Simulation summary

## normal-density amorphous SiO2 generated by bond switching, one CO2 molecule, energetically preferred site in one glass model, centered 3.04 Å from the nearest atom of the unperturbed network, closest approach C–O at 3.04 Å
PBE0-D3(BJ) on r²SCAN+rVV10 geometries results
remark: not checked against measurements; the glass is a bond-switching model
E_sol (vs. free gas, < 0 if bound): -0.49 eV

## oxygen vacancy in TaN(001)/a-Al2O3/TaN(001) stack with 4.8 extra O atoms per nm², in a-Al2O3, 3.7 Å from the outermost atomic plane of the electrode at interface 2, coordinated by 3 Al, 8.0×10¹³ cm⁻²
HSE results
remark: one site in one model
defect-to-electrode electron transfer (Bader charge analysis): 0.98
d_min(Al–Al) across the vacancy: 4.28 Å